Simulation summary

A (100)-oriented surface of Ti3GaN (Pm-3m, No. 221) was studied in r2SCAN, where its adsorption energy of whole H2O in r2SCAN equals -0.99 eV.

A (102)-oriented surface of CdIn2GeAs4 (I-42m, No. 121) was studied in r2SCAN, where its adsorption energy of whole H2O in r2SCAN equals -0.80 eV.

Within r2SCAN, a (11-20)-oriented surface of Li5Cu2Ge2 (P-3m1, No. 164) is found to have an adsorption energy of whole H2O in r2SCAN of -1.03 eV.

Within r2SCAN, a (131)-oriented surface of Mn5B6 (Cmmm, No. 65) is found to have an adsorption energy of whole H2O in r2SCAN of -0.68 eV.

A (101)-oriented surface of YRu2B2 (Fddd, No. 70) was studied in r2SCAN, where its adsorption energy of whole H2O in r2SCAN equals -1.14 eV.

A (151)-oriented surface of FeNi4 (Cmmm, No. 65) was studied in r2SCAN, where its adsorption energy of whole H2O in r2SCAN equals -0.53 eV.

A (201)-oriented surface of Pd8Ga2P (C2/m, No. 12) was studied in r2SCAN, where its adsorption energy of whole H2O in r2SCAN equals -0.52 eV.

A (001)-oriented surface of BaCoSi2 (Pmmn, No. 59) was studied in r2SCAN, where its adsorption energy of whole H2O in r2SCAN equals -0.88 eV.

Within r2SCAN, a (100)-oriented surface of CuSn4S8 (F-43m, No. 216) is found to have an adsorption energy of whole H2O in r2SCAN of -0.60 eV.

A (011)-oriented surface of In3SbS2 (Immm, No. 71) was studied in r2SCAN, where its adsorption energy of whole H2O in r2SCAN equals -0.44 eV.

A (113)-oriented surface of Fe3Ni6Ga (P21/m, No. 11) was studied in r2SCAN, where its adsorption energy of whole H2O in r2SCAN equals -0.51 eV.

A (0001)-oriented surface of Pd12Cu6Ga (R-3, No. 148) was studied in r2SCAN, where its adsorption energy of whole H2O in r2SCAN equals -0.40 eV.

A (111)-oriented surface of GdPb3 (Pm-3m, No. 221) was studied in r2SCAN, where its adsorption energy of whole H2O in r2SCAN equals -0.80 eV.

Within r2SCAN, a (10-12)-oriented surface of Hf2TaC3 (P-3m1, No. 164) is found to have an adsorption energy of whole H2O in r2SCAN of -0.75 eV.

Within r2SCAN, a (0001)-oriented surface of Zr2Ti2C3 (R-3m, No. 166) is found to have an adsorption energy of whole H2O in r2SCAN of -0.71 eV.

A (110)-oriented surface of B2 PdCu was studied in r2SCAN, where its adsorption energy of whole H2O in r2SCAN equals -0.36 eV.

A (10-12)-oriented surface of La3Te2S (P-3m1, No. 164) was studied in r2SCAN, where its adsorption energy of whole H2O in r2SCAN equals -0.70 eV.

A (001)-oriented surface of MgHf (P4/nmm, No. 129) was studied in r2SCAN, where its adsorption energy of whole H2O in r2SCAN equals -0.59 eV.

A (10-10)-oriented surface of Nb2Fe3Co (P63/mmc, No. 194) was studied in r2SCAN, where its adsorption energy of whole H2O in r2SCAN equals -0.84 eV.

A (112)-oriented surface of La2Ni4GeSb3 (P-4m2, No. 115) was studied in r2SCAN, where its adsorption energy of whole H2O in r2SCAN equals -0.94 eV.

The (001) surface of Ba8Bi4O3 (I4/mmm) was studied in r2SCAN, where its adsorption energy of whole H2O in r2SCAN equals -0.62 eV.

Within r2SCAN, a (100)-oriented surface of Ti5GaSb2 (I4/mcm, No. 140) is found to have an adsorption energy of whole H2O in r2SCAN of -1.18 eV.

A (10-10)-oriented surface of Hf5Sn3B (P63/mcm, No. 193) was studied in r2SCAN, where its adsorption energy of whole H2O in r2SCAN equals -0.95 eV.

Within r2SCAN, the (041) surface of Ta7Mo (Cmmm) is found to have an adsorption energy of whole H2O in r2SCAN of -0.78 eV.